When NaPt₂Se₃ (space group R3̄m) is calculated with HSE06, the formation energy from the elements is -0.7 eV/atom. We ran LDA on NiPtH₆ (space group R3̄) (remark: doubtful: it includes the strain energy of another functional's geometry) and found that its formation energy from the elements is 0.0 eV/atom. We ran PET-OMat-S (machine-learned potential) on BeAu₂ (space group I4/mmm) and found that its formation energy from the elements is -0.2 eV/atom. When Cd2HgZnSe3S (space group Pmm2) is calculated with PBEsol, the formation energy from the elements is -0.5 eV/atom. We ran r2SCAN+D3(BJ)-ATM on CaZnHf₂O₆ (space group Imm2) (remark: doubtful: it includes the strain energy of another functional's geometry) and found that its formation energy from the elements is -3.2 eV/atom. When Hf₂RuRh (space group Fm3̄m) is calculated with RPA@r2SCAN, the formation energy from the elements is -0.8 eV/atom. When Y₃GaAlSb₅ (space group R3m) is calculated with r2SCAN, the formation energy from the elements is -0.5 eV/atom. When Hf₃Co₄Zn (space group R3̄m) is calculated with r2SCAN+rVV10, the formation energy from the elements is -0.3 eV/atom. When HfTaAl (space group Ima2) is calculated with rev-vdW-DF2 (remark: doubtful: it includes the strain energy of another functional's geometry), the formation energy from the elements is -0.2 eV/atom. When Na₂CuSnCl₆ (space group R3) is calculated with vdW-DF2, the formation energy from the elements is -1.4 eV/atom. When BeNbOsGa (space group F4̄3m) is calculated with r2SCAN, the formation energy from the elements is -0.2 eV/atom. We ran MACE-MPA-0 (machine-learned potential) on AuNi₂Si (space group I4/mcm) and found that its formation energy from the elements is -0.2 eV/atom. When NbWSnP (space group Imm2) is calculated with PBEsol, the formation energy from the elements is -0.2 eV/atom. We ran LDA on SrCrF6 (space group R-3m) (remark: doubtful: it includes the strain energy of another functional's geometry) and found that its formation energy from the elements is -3.3 eV/atom. When CsKCaH₄ (space group I4mm) is calculated with PBEsol, the formation energy from the elements is -0.4 eV/atom. When NaIn₃P₂Se₂ (space group P4̄m2) is calculated with MACE-MPA-0 (machine-learned potential), the formation energy from the elements is -0.5 eV/atom. When Tl₂PtBr₅F (space group I4mm) is calculated with SevenNet-0 (machine-learned potential), the formation energy from the elements is -0.8 eV/atom. When IrNi (space group R3̄m) is calculated with HSE06 (remark: doubtful: it includes the strain energy of another functional's geometry), the formation energy from the elements is 0.1 eV/atom. When Pd₃MgIn₂ (space group P3̄m1) is calculated with HSE06, the formation energy from the elements is -0.8 eV/atom. We ran r2SCAN+D3(BJ) on BaSr2O3 (space group P-3m1) and found that its formation energy from the elements is -3.0 eV/atom. We ran WC on Cs2CdSnBr6 (space group Fm-3m) and found that its formation energy from the elements is -1.5 eV/atom. When K₂PtSb₂ (space group Cmcm) is calculated with r2SCAN+SOC, the formation energy from the elements is -0.6 eV/atom. When TaNiCoCu₃ (space group R3m) is calculated with MACE-MPA-0 (machine-learned potential), the formation energy from the elements is 0.0 eV/atom. When LiAgO2 (space group C2/m) is calculated with PBEsol, the formation energy from the elements is -0.8 eV/atom. When ScTiNi₂ (space group P4/mmm) is calculated with PBEsol, the formation energy from the elements is -0.4 eV/atom. When CaMgAl (space group P6̄2m) is calculated with TM (remark: doubtful: it includes the strain energy of another functional's geometry), the formation energy from the elements is -0.1 eV/atom. We ran PET-MAD-S 1.6 (machine-learned potential) on NaIn2Br3 (space group Immm) and found that its formation energy from the elements is -1.2 eV/atom. When SrPb₃Se₄ (space group Cmmm) is calculated with r2SCAN, the formation energy from the elements is -1.1 eV/atom. We ran PBEsol on Ir₂TiAl₄ (space group R3̄m) and found that its formation energy from the elements is -0.8 eV/atom. We ran WC on MoRe₈ (space group I4/mmm) (remark: doubtful: it includes the strain energy of another functional's geometry) and found that its formation energy from the elements is 0.3 eV/atom. When Au₂AgZn (space group R3̄m) is calculated with HSE06, the formation energy from the elements is -0.1 eV/atom. We ran PET-OMat-S (machine-learned potential) on NaMgP (space group P4/nmm) and found that its formation energy from the elements is -0.6 eV/atom.